First-principles data

[PBEsol] substitutional P on the Si site at the Si-terminated CoSi₂(111)/Ta-terminated WC-type TaN(0001) coincidence interface, one solute atom per 0.86 nm², with TaN strained -2.2% and -2.2% to fit a 7:12 surface-cell match at 10.9° rotation (remark: the same calculation in r2SCAN missed its lab check; an idealized interface, with no sites tried inside the TaN; the conductor would break within itself first): Rice-Wang change in the work of separation per solute atom (negative if embrittling) (solute on the CoSi2 fracture surface) = -0.23 eV
[r²SCAN] interfacial S in the Cu(111)/Ta-TaN(0001) coincidence interface (Ta-terminated TaN, WC structure type), one solute atom per 0.66 nm², with TaN strained -0.6% and -0.6% to fit a 4:3 surface-cell match at 30° rotation (remark: this method missed its lab check; an idealized interface, with no sites tried inside the TaN; the host has moments that may be an artifact; the conductor would break within itself first): Rice-Wang change in the work of separation per solute atom (negative if embrittling) (solute on the Cu fracture surface) = -1.20 eV, change in the work of separation per area (solute on the Cu fracture surface) = -0.29 J/m²
[RPBE] Mn at the [001] Σ13 (320) symmetric tilt grain boundary in fcc Cu, one solute per 0.69 nm² of boundary area (remark: only its sign in r2SCAN was checked against measurements): Rice-Wang change in the work of separation per solute atom (negative if embrittling) (solute at its most stable site on either fracture surface) = 0.33 eV
[RPBE] Cu at the Ir(111)/β-Si₃N₄(0001) coincidence interface, one solute atom per 1.60 nm², with Si₃N₄ strained 3.2% and 3.2% to fit a 25:3 surface-cell match at 30° rotation (remark: the same calculation in r2SCAN missed its lab check; an idealized interface, with no sites tried inside the Si3N4; includes a transfer of charge that parted faces wouldn't have): Rice-Wang change in the work of separation per solute atom (negative if embrittling) (solute on the Si3N4 fracture surface) = 1.20 eV
[RPBE] Al substitution for Si at the (110) TB in MnP-type NiSi, one solute per 0.68 nm² of boundary area (remark: not checked against measurements; the fracture surfaces are metastable): Rice-Wang change in the work of separation per solute atom (negative if embrittling) (solute at its most stable site on either fracture surface) = 0.33 eV
[PBEsol] Mo segregant at the Σ11 (113)[11̄0] STGB in fcc Ir, one solute per 0.86 nm² of boundary area (remark: only its sign in r2SCAN was checked against measurements): Rice-Wang change in the work of separation per solute atom (negative if embrittling) (solute at its most stable site on either fracture surface) = 0.04 eV
[PBEsol] interstitial C at the (101) twin boundary in C54 TiSi₂, one impurity atom per 0.80 nm², a being the shortest cell edge and c the longest (remark: not checked against measurements): Rice-Wang change in the work of separation per solute atom (negative if embrittling) (solute at its most stable site on either fracture surface) = -1.26 eV
[RPBE] S at the Σ5 (001) twist grain boundary in bcc Mo, one solute per 0.99 nm² of boundary area (remark: only its sign in r2SCAN was checked against measurements): Rice-Wang change in the work of separation per solute atom (negative if embrittling) (solute left where the cleavage finds it) = -2.29 eV